{"compound": "In₆PtSi₂O₉", "space_group": "Fm3̄m", "method": "r²SCAN", "per-atom electron population of the occupied Pt(5d) states": 8.9, "Pt 5d-band center vs. VBM (occupied states) [eV]": -2.45, "per-atom electron population of the occupied In(5s) states": 1.0, "In 5s-band center vs. VBM (occupied states) [eV]": -3.96, "per-atom electron population of the occupied In(5p) states": 1.1, "In 5p-band center vs. VBM (occupied states) [eV]": -3.38}
{"compound": "Ag₃AsO₄", "space_group": "C2/c", "method": "r²SCAN", "per-atom electron population of the occupied O(2p) states": 5.0, "O 2p-band center vs. VBM (occupied states) [eV]": -4.14}
{"compound": "In₂NiSc₅", "space_group": "Pbam", "method": "r²SCAN", "per-atom electron population of the occupied Sc(3d) states": 1.8, "centre of gravity of the occupied Sc 3d states with respect to the Fermi energy [eV]": -1.44, "per-atom electron population of the occupied Ni(3d) states": 8.8, "centre of gravity of the occupied Ni 3d states with respect to the Fermi energy [eV]": -2.14, "per-atom electron population of the occupied In(5s) states": 1.3, "centre of gravity of the occupied In 5s states with respect to the Fermi energy [eV]": -5.92}
{"compound": "AgGdOSe", "space_group": "P4bm", "method": "r²SCAN", "per-atom electron population of the occupied Ag(4d) states": 9.8, "Ag 4d-band center vs. VBM (occupied states) [eV]": -3.79, "per-atom electron population of the occupied Gd(5d) states": 1.3, "Gd 5d-band center vs. VBM (occupied states) [eV]": -3.42, "per-atom electron population of the occupied Gd(4f) states": 7.1, "Gd 4f-band center vs. VBM (occupied states) [eV]": -3.95}
{"compound": "AlAsO₃", "space_group": "R3̄", "method": "r²SCAN+rVV10", "per-atom electron population of the occupied O(2p) states": 5.1, "O 2p-band center vs. VBM (occupied states) [eV]": -3.64}
{"compound": "CuPd₅Mg₄", "space_group": "P4/mmm", "method": "r²SCAN", "per-atom electron population of the occupied Pd(4d) states": 9.6, "centre of gravity of the occupied Pd 4d states with respect to the Fermi energy [eV]": -3.21, "per-atom electron population of the occupied Cu(3d) states": 9.8, "centre of gravity of the occupied Cu 3d states with respect to the Fermi energy [eV]": -2.23}
{"compound": "Sn₂Ca₃Si₄O₁₄", "space_group": "C2/c", "method": "r²SCAN", "per-atom electron population of the occupied O(2p) states": 5.2, "O 2p-band center vs. VBM (occupied states) [eV]": -4.07}
{"compound": "KTl3Mo2O8", "space_group": "P-3m1", "method": "r²SCAN", "per-atom electron population of the occupied K(3p) states": 5.9, "K 3p-band center vs. VBM (occupied states) [eV]": -11.34, "per-atom electron population of the occupied Tl(6s) states": 1.8, "Tl 6s-band center vs. VBM (occupied states) [eV]": -2.85, "per-atom electron population of the occupied Tl(6p) states": 0.5, "Tl 6p-band center vs. VBM (occupied states) [eV]": -2.75}
{"compound": "PdSbO4", "space_group": "P2/c", "method": "r²SCAN", "per-atom electron population of the occupied Pd(4d) states": 8.1, "Pd 4d-band center vs. VBM (occupied states) [eV]": -3.62, "per-atom electron population of the occupied Sb(5s) states": 0.7, "Sb 5s-band center vs. VBM (occupied states) [eV]": -9.69, "per-atom electron population of the occupied Sb(5p) states": 1.1, "Sb 5p-band center vs. VBM (occupied states) [eV]": -6.31}
{"compound": "NaGdMgWO6", "space_group": "P21", "method": "r²SCAN", "per-atom electron population of the occupied O(2p) states": 5.0, "O 2p-band center vs. VBM (occupied states) [eV]": -2.02}
{"compound": "K₃SbO₃", "space_group": "P2₁3", "method": "r²SCAN", "per-atom electron population of the occupied K(3p) states": 6.0, "K 3p-band center vs. VBM (occupied states) [eV]": -12.64, "per-atom electron population of the occupied Sb(5s) states": 1.2, "Sb 5s-band center vs. VBM (occupied states) [eV]": -6.18, "per-atom electron population of the occupied Sb(5p) states": 1.8, "Sb 5p-band center vs. VBM (occupied states) [eV]": -2.63}
{"compound": "Sr2YNi2GaO7", "space_group": "Ima2", "method": "r²SCAN+U", "per-atom electron population of the occupied Y(4d) states": 1.2, "Y 4d-band center vs. VBM (occupied states) [eV]": -3.46, "per-atom electron population of the occupied Ni(3d) states": 8.2, "Ni 3d-band center vs. VBM (occupied states) [eV]": -3.41, "per-atom electron population of the occupied Ga(4s) states": 0.5, "Ga 4s-band center vs. VBM (occupied states) [eV]": -6.92}
{"compound": "Au₃Ba₆O", "space_group": "Cmc2₁", "method": "r²SCAN", "per-atom electron population of the occupied Ba(5p) states": 5.9, "centre of gravity of the occupied Ba 5p states with respect to the Fermi energy [eV]": -14.36, "per-atom electron population of the occupied Au(5d) states": 9.9, "centre of gravity of the occupied Au 5d states with respect to the Fermi energy [eV]": -4.68, "per-atom electron population of the occupied O(2p) states": 5.3, "centre of gravity of the occupied O 2p states with respect to the Fermi energy [eV]": -3.79}
{"compound": "ordered AgTe₀.₂Se₀.₈", "space_group": "P1̄", "method": "r²SCAN", "per-atom electron population of the occupied Se(4p) states": 4.7, "centre of gravity of the occupied Se 4p states with respect to the Fermi energy [eV]": -3.09}
{"compound": "MnCs₂P₂O₇", "space_group": "Pnma", "method": "r²SCAN+U", "per-atom electron population of the occupied O(2p) states": 5.1, "O 2p-band center vs. VBM (occupied states) [eV]": -3.65}
{"compound": "LaBa₃Te₄", "space_group": "Cmmm", "method": "r²SCAN+rVV10", "per-atom electron population of the occupied Ba(5p) states": 6.0, "centre of gravity of the occupied Ba 5p states with respect to the Fermi energy [eV]": -14.58, "per-atom electron population of the occupied La(5d) states": 2.0, "per-atom electron population of the occupied La(4f) states": 0.2, "centre of gravity of the occupied La 4f states with respect to the Fermi energy [eV]": -2.67, "per-atom electron population of the occupied Te(5s) states": 1.8}
{"compound": "Al₄In₃AuBa₂", "space_group": "P4̄m2", "method": "r²SCAN", "per-atom electron population of the occupied Ba(5p) states": 5.9, "centre of gravity of the occupied Ba 5p states with respect to the Fermi energy [eV]": -13.66, "per-atom electron population of the occupied Au(5d) states": 9.7, "centre of gravity of the occupied Au 5d states with respect to the Fermi energy [eV]": -4.75, "per-atom electron population of the occupied In(5s) states": 1.1, "centre of gravity of the occupied In 5s states with respect to the Fermi energy [eV]": -6.02}
{"compound": "NiRh2ZnC", "space_group": "P4/mmm", "method": "r²SCAN", "per-atom electron population of the occupied C(2p) states": 3.3, "centre of gravity of the occupied C 2p states with respect to the Fermi energy [eV]": -6.09}
{"compound": "CrZrB₂", "space_group": "Amm2", "method": "r²SCAN", "per-atom electron population of the occupied Zr(4d) states": 3.0, "centre of gravity of the occupied Zr 4d states with respect to the Fermi energy [eV]": -2.90, "per-atom electron population of the occupied Cr(3d) states": 5.1, "centre of gravity of the occupied Cr 3d states with respect to the Fermi energy [eV]": -2.07, "per-atom electron population of the occupied B(2p) states": 2.5, "centre of gravity of the occupied B 2p states with respect to the Fermi energy [eV]": -4.40}
{"compound": "C₁₄H₁₂CuN₈S₂", "space_group": "C2/c", "method": "r²SCAN+rVV10", "per-atom electron population of the occupied H(1s) states": 0.7, "H 1s-band center vs. VBM (occupied states) [eV]": -6.72, "per-atom electron population of the occupied S(3p) states": 4.3, "S 3p-band center vs. VBM (occupied states) [eV]": -1.99}
{"compound": "LiYb2Fe2N3", "space_group": "C2/c", "method": "r²SCAN", "per-atom electron population of the occupied N(2p) states": 4.2, "centre of gravity of the occupied N 2p states with respect to the Fermi energy [eV]": -4.52}
{"compound": "La6RuPt2", "space_group": "P21/c", "method": "r²SCAN", "per-atom electron population of the occupied Pt(5d) states": 8.9, "centre of gravity of the occupied Pt 5d states with respect to the Fermi energy [eV]": -3.55}
{"compound": "ScHf2AgN", "space_group": "P4/mmm", "method": "r²SCAN", "per-atom electron population of the occupied Sc(3d) states": 1.8, "centre of gravity of the occupied Sc 3d states with respect to the Fermi energy [eV]": -2.01, "per-atom electron population of the occupied Hf(5d) states": 2.9, "centre of gravity of the occupied Hf 5d states with respect to the Fermi energy [eV]": -2.25, "per-atom electron population of the occupied Ag(4d) states": 9.6, "centre of gravity of the occupied Ag 4d states with respect to the Fermi energy [eV]": -5.04}
{"compound": "SnCaB₁₂", "space_group": "Fm3̄m", "method": "r²SCAN", "per-atom electron population of the occupied Sn(5s) states": 1.9, "Sn 5s-band center vs. VBM (occupied states) [eV]": -4.99, "per-atom electron population of the occupied Sn(5p) states": 1.0, "Sn 5p-band center vs. VBM (occupied states) [eV]": -5.54, "per-atom electron population of the occupied B(2p) states": 2.5, "B 2p-band center vs. VBM (occupied states) [eV]": -4.63}
{"compound": "InTlAs₂O₇", "space_group": "P1̄", "method": "r²SCAN", "per-atom electron population of the occupied In(5p) states": 0.7, "In 5p-band center vs. VBM (occupied states) [eV]": -4.03, "per-atom electron population of the occupied As(4s) states": 0.6, "As 4s-band center vs. VBM (occupied states) [eV]": -8.67, "per-atom electron population of the occupied As(4p) states": 1.2, "As 4p-band center vs. VBM (occupied states) [eV]": -4.79}
{"compound": "NiHoGe₂", "space_group": "Cmcm", "method": "r²SCAN", "per-atom electron population of the occupied Ge(4p) states": 2.9, "centre of gravity of the occupied Ge 4p states with respect to the Fermi energy [eV]": -3.77}
{"compound": "SnGaRbF₆", "space_group": "P3", "method": "r²SCAN", "per-atom electron population of the occupied Sn(5s) states": 1.7, "Sn 5s-band center vs. VBM (occupied states) [eV]": -2.90, "per-atom electron population of the occupied Sn(5p) states": 0.8, "Sn 5p-band center vs. VBM (occupied states) [eV]": -3.35, "per-atom electron population of the occupied F(2p) states": 5.6, "F 2p-band center vs. VBM (occupied states) [eV]": -3.28}
{"compound": "Ga₃Pd₄Sr₂Sb", "space_group": "P4̄m2", "method": "r²SCAN", "per-atom electron population of the occupied Pd(4d) states": 9.4, "centre of gravity of the occupied Pd 4d states with respect to the Fermi energy [eV]": -3.33, "per-atom electron population of the occupied Ga(4s) states": 1.4, "centre of gravity of the occupied Ga 4s states with respect to the Fermi energy [eV]": -6.37, "per-atom electron population of the occupied Ga(4p) states": 2.2, "centre of gravity of the occupied Ga 4p states with respect to the Fermi energy [eV]": -2.68}
{"compound": "SnZn₂Ir₂RhY₃", "space_group": "Amm2", "method": "r²SCAN", "per-atom electron population of the occupied Zn(3d) states": 10, "centre of gravity of the occupied Zn 3d states with respect to the Fermi energy [eV]": -7.16, "per-atom electron population of the occupied Sn(5s) states": 1.4, "centre of gravity of the occupied Sn 5s states with respect to the Fermi energy [eV]": -8.17, "per-atom electron population of the occupied Sn(5p) states": 2.8, "centre of gravity of the occupied Sn 5p states with respect to the Fermi energy [eV]": -3.44}
{"compound": "U₃SrRb₄S₁₂", "space_group": "Im3̄m", "method": "r²SCAN+rVV10", "per-atom electron population of the occupied Rb(4p) states": 6.0, "Rb 4p-band center vs. VBM (occupied states) [eV]": -10.25, "per-atom electron population of the occupied U(6d) states": 3.0, "per-atom electron population of the occupied U(5f) states": 2.8, "U 5f-band center vs. VBM (occupied states) [eV]": -1.61, "per-atom electron population of the occupied S(3p) states": 4.5}
{"compound": "Ni₄CuLa₅Sr₅O₂₀", "space_group": "P1", "method": "r²SCAN+U", "per-atom electron population of the occupied Ni(3d) states": 8.1, "centre of gravity of the occupied Ni 3d states with respect to the Fermi energy [eV]": -3.78, "per-atom electron population of the occupied O(2p) states": 5.0, "centre of gravity of the occupied O 2p states with respect to the Fermi energy [eV]": -2.60}
{"compound": "Ir₄YSr", "space_group": "F4̄3m", "method": "r²SCAN", "per-atom electron population of the occupied Y(4d) states": 2.1, "centre of gravity of the occupied Y 4d states with respect to the Fermi energy [eV]": -2.79, "per-atom electron population of the occupied Ir(5d) states": 8.1, "centre of gravity of the occupied Ir 5d states with respect to the Fermi energy [eV]": -2.72}